Calculated properties

RPBE//rev-vdW-DF2 gives the reaction PFO* → PF* + O* on Ru(0001) an energy barrier for the surface reaction from the adsorbed initial state of 1.08 eV.
PBEsol on r2SCAN+rVV10 geometries gives an O-site vacancy at the (010)-plane 180° domain wall in Pca2₁ orthorhombic HfO2 (with the tetragonal pattern kept and the polar layers in register, at -1% biaxial strain across the polar axis, charge +2, defect at (0.25, 0.25, 0.25) of the non-polar parent's cell, 4-fold O site, one defect per 53 Å² of wall, wall moving with oxygen staying in its cation tetrahedron) (remark: not checked against measurements) an intrinsic domain-wall motion barrier (no defect) for the same wall area of 0.182 eV.
DFT-r2SCAN gives an O atom (bonded to 2 In and 2 Zn; 3.79 Å from the defect) at interstitial H (charge -1; as H on metal; nearest metals Zn at 1.7 Å, In at 1.8 Å, Zn at 2.8 Å, In at 2.8 Å and Ga at 2.9 Å) in InGaZnO4 (amorphous) (remark: not checked against measurements; a learned potential made the glass; usually not the lowest form at this charge; without the cell's charged background, about 0.2 eV higher per unit of positive charge; with the core hole its sign may differ) an O 1s binding energy shift without final-state effects, relative to the O average in the defect-free film of -0.45 eV and a change in the atom's initial-state O 1s binding energy on introducing the defect of -0.11 eV.
DFT-HSE06 gives Sn on Te's site in alpha-As2Te3 (C2/m) (on the 4i site with 3 As neighbours at a mean 2.80 Å, with the pure elements as reservoirs) (remark: not checked against measurements) an E_form (E_F at midgap) of 1.05 eV, a stable charge state q at midgap E_F of 0.00 e, a defect formation energy at the valence band maximum (q = 0) of 1.05 eV, a defect formation energy at the valence band maximum (q = -1) of 1.50 eV and a defect formation energy at the valence band maximum (q = -2) of 2.01 eV.
DFT-r2SCAN predicts that an O atom (bonded to 1 In, 1 Ga and 2 Zn; to 1 In, 1 Ga and 1 Zn without the defect; 2.87 Å from the defect) at an O vacancy holding two H (charge 0; as two H on metals; the missing O was bonded to 2 In, 1 Ga and 1 Zn; nearest metals In at 1.6 Å, Ga at 1.8 Å, Zn at 2.7 Å, In at 3.3 Å and Ga at 3.8 Å) in amorphous In-Ga-Zn oxide (In:Ga:Zn = 1:3:2) (remark: such values missed their lab check; a learned potential made the glass; the structure isn't a minimum in HSE06; includes a lasting rearrangement of the glass) has a ¹⁷O quadrupolar coupling constant C_Q of 3.65 MHz and an electric field gradient asymmetry parameter of 0.84.
harmonic transition-state theory on RPBE//rev-vdW-DF2 gives the reaction MoF* → Mo* + F* on Mo(321) a log10(k_f/s⁻¹) at 200 °C of 7.8, a log10(k_f/s⁻¹) at 300 °C of 8.6, a log10(k_f/s⁻¹) at 400 °C of 9.2 and a base-10 logarithm of the per-site reverse rate constant in s⁻¹ at 300 °C and unit coverages of 8.2.
r2SCAN+rVV10 predicts that the etch step (*O)SiCl3 + HCl(g) + H2O(g) → *OH + H2O(g) + SiCl4(g) (HCl breaking the last Si-O back bond, with H2O as the proton's relay; once the site has reacted with 2 HCl) on amorphous SiO2 surface with a coverage of 4.1 OH/nm² (at the silicon atom that originally has one 1.61 Å Si-O bond and 2.01, 2.03 and 2.04 Å Si-Cl bonds, losing the 1.61 Å bond, 1.45 nm² per cell) (remark: this method missed its lab check on barriers; one patch of a glass that a learned potential made; one site of one small amorphous model; the surface is metastable, as it has a lower form) has a barrier height relative to the separated reactants of 0.10 eV and an E_a,rev (from adsorbed products) of 0.52 eV.
LAK on r2SCAN geometries gives an O atom (bonded to 3 In at 2.07 to 2.08 Å) in amorphous In-Ga-Zn-O (In:Ga:Zn = 3:1:1) (sample 2, generated by quenching, no defect introduced) (remark: such values missed their lab check; a learned potential made the glass) a ¹⁷O quadrupolar coupling constant C_Q of 4.66 MHz.
DD-PBE0 gives H interstitial in 3:2:1 (In:Ga:Zn) amorphous In-Ga-Zn oxide (averaged over sites) (remark: a learned potential made the glass; not checked against measurements) a (+1/-1) transition level below the conduction band minimum (only hydride configurations counted for charge -1) of -0.65 eV.
transition-state theory on HSE06-D3(BJ)//r2SCAN+rVV10 predicts that the reaction SiH3* → SiH2* + H* (decomposition of an adsorbed fragment; the group's H moves to a surface Ge atom that is three or more bonds from its site, and its Si atom bonds to a surface Ge atom that is two bonds from its site) at the two atoms of one dimer (Ge-SiH3 and Ge-H) on otherwise clean Si(001)-2×1, with its top layer of Ge (2.36 nm² cell) (remark: r2SCAN+rVV10 missed its lab check on barriers; a state with two lone dangling bonds may have a lower, spin-polarized form) has a lg(k/s⁻¹) at 400 °C of 1.2, a lg(k/s⁻¹) at 600 °C of 3.6, a lg(k/s⁻¹) at 800 °C of 5.2 and a lg(k/s⁻¹) at 1000 °C of 6.2.
DFT-PBEsol predicts that Zn solute at the Σ5(210)[001] STGB in fcc Cu (one impurity atom per 0.86 nm²) (remark: only its sign in r2SCAN was checked against measurements) has a Δ(2γ_int) per solute atom in the Rice-Wang model, solute at its most stable site on either fracture surface (negative = embrittling) of -0.20 eV.
r2SCAN+rVV10 gives a free-standing (100) film of 7 cation layers cut from body-centred tetragonal (P42/mnm) GaN (5.5 x 5.5 x 3.2 Å reference cell for hkl, uncovered surfaces) (remark: the same calculation in HSE06 missed its lab check; the k-mesh can miss a band edge) a bulk-referenced ionization potential (average of the two surfaces) of 5.94 eV.
DFT-r2SCAN predicts that N on O's site next to a vacancy of O in α-Al2O3 (R-3c) (charge +1) has an O Bader charge (one atom, 4.0 Å from the defect center) of -1.67 e and an O Bader charge (one atom, 4.8 Å from the defect center) of -1.67 e.
r2SCAN+rVV10 predicts that the band of the rock of NH2 bonded to Si (3 modes per cell) at the reacting site before the step N-H* + Hf(OMe)4 → N-Hf(OMe)3* + MeOH on β-Si3N4(0001) surface terminated with 6.0 NH2 and 6.0 NH per nm² (computational cell 1.5 nm² in area) (remark: such values missed their lab check in r2SCAN+rVV10; less sure, as it couples to atoms that were held) has an intensity-weighted mean harmonic frequency of 890 cm-1 and a vibrational wavenumber in the harmonic approximation with hydrogen exchanged for deuterium of 717 cm-1.
DFT-r2SCAN predicts that the Σ3 (112)[1-10] symmetric tilt grain boundary in diamond-cubic Si (remark: from thin grains and few k-points, so it can be tenths of an eV off; a lower structure may exist; the cell has a built-in field) has a highest occupied level vs. bulk VBM of -0.16 eV and a lowest empty level referenced to the bulk CBM of 0.17 eV.
HSE06 ΔSCF gives a C atom (bonded to 4 Si at 1.86 to 1.91 Å; 2.2 Å from the defect's centre; 3.8 Å into the 4H-SiC from the interface at the Si face (0001) of 4H-SiC) at interstitial H (charge -1; 2.5 Å into the 4H-SiC from the interface at the Si face (0001) of 4H-SiC) in a stack of SiO2 on the basal planes of 4H-SiC (remark: atoms' shifts narrowly missed their lab check; one small model of the interface) a C 1s binding energy shift with respect to the same atom without the defect of -0.75 eV.